Simulation summary

SrNiC<sub>2</sub> (Amm2), p-type carriers | HSE06 with spin–orbit coupling | Seebeck coefficient α for a doping density of 1e+18/cm³ at 600 K 325 μV K⁻¹ | Seebeck coefficient α for a doping density of 1e+19/cm³ at 600 K 388 μV K⁻¹ | Seebeck coefficient α for a doping density of 1e+20/cm³ at 600 K 214 μV K⁻¹ | Seebeck coefficient α for a doping density of 1e+21/cm³ at 600 K 89 μV K⁻¹